DFT results

When HfNiSi<sub>2</sub> (Pmn2<sub>1</sub>) (+1% biaxial strain in the (001) plane) is calculated with GGA-PBEsol, the longest distance from Ni to its first shell of neighbours is 2.572 Å and the strain normal to the (001) plane is -0.767 %. We ran GGA-PBEsol on PtNi<sub>3</sub>SiGe<sub>3</sub> (Pm) (-1.6% biaxial strain in the (001) plane) and found that its longest distance from Ni to its first shell of neighbours is 2.912 Å and its strain normal to the (001) plane is 1.805 %. When Mn<sub>7</sub>FeNi<sub>8</sub> (Fmmm) (-1% uniaxial strain along [100]) is calculated with GGA-PBE, the longest distance from Ni to its first shell of neighbours is 3.117 Å and the mean transverse strain is 0.410 %. We ran GGA-PBE on Pt<sub>3</sub>NiGe<sub>2</sub>Si<sub>2</sub> (Pm) (+2.4% biaxial strain in the (001) plane) and found that its longest distance from Ni to its first shell of neighbours is 3.161 Å and its strain normal to the (001) plane is -2.405 %. We ran GGA-PBE on KNaNiF4 (Fmm2) (at 7.5 GPa) and found that its longest distance from Ni to its first shell of neighbours is 2.036 Å and its change in volume is -10.49 %. When Ni<sub>2</sub>GaBi (Pmn2<sub>1</sub>) (+1.6% biaxial strain in the (001) plane) is calculated with GGA-PBE, the longest distance from Ni to its first shell of neighbours is 3.106 Å and the strain normal to the (001) plane is -1.716 %. We ran GGA-PBEsol on FeCoPdNi (Pmmm) (+1.5% biaxial strain in the (100) plane) and found that its longest distance from Ni to its first shell of neighbours is 2.610 Å and its strain normal to the (100) plane is -1.861 %. When NiWO<sub>4</sub> (P2/c) (-0.75% biaxial strain in the (001) plane) is calculated with r²SCAN, the longest distance from Ni to its first shell of neighbours is 2.047 Å and the strain normal to the (001) plane is 0.565 %. When FeNiCdZn (Pmm2) (-2.4% biaxial strain in the (001) plane) is calculated with GGA-PBE, the longest distance from Ni to its first shell of neighbours is 3.065 Å and the strain normal to the (001) plane is 3.080 %. When YZr2Ni3Al3 (Imm2) (+2.4% biaxial strain in the (001) plane) is calculated with GGA-PBE, the longest distance from Ni to its first shell of neighbours is 2.836 Å and the strain normal to the (001) plane is -2.133 %. When NiCuAl2 (Imm2) (+0.5% uniaxial strain along [001]) is calculated with GGA-PBEsol, the longest distance from Ni to its first shell of neighbours is 2.803 Å. When La<sub>2</sub>NiO<sub>4</sub> (Fmmm) (-2.4% biaxial strain in the (110) plane) is calculated with GGA-PBEsol, the longest distance from Ni to its first shell of neighbours is 1.918 Å and the strain normal to the (110) plane is 2.897 %. We ran LDA on Ti<sub>2</sub>PtNiSi<sub>4</sub> (Pm) (-0.5% biaxial strain in the (001) plane) and found that its longest distance from Ni to its first shell of neighbours is 2.367 Å and its strain normal to the (001) plane is 0.519 %. We ran GGA-PBEsol on Co2PtNi (Cmmm) (-2.25% uniaxial strain along [001]) and found that its longest distance from Ni to its first shell of neighbours is 2.554 Å and its mean transverse strain is 0.569 %. When CoNi<sub>2</sub>Si<sub>6</sub> (Immm) is calculated with LDA, the longest distance from Ni to its first shell of neighbours is 2.316 Å. We ran GGA-PBEsol on Co<sub>3</sub>NiSi<sub>8</sub> (C2/m) (+0.5% biaxial strain in the (001) plane) and found that its longest distance from Ni to its first shell of neighbours is 2.336 Å and its strain normal to the (001) plane is -0.512 %.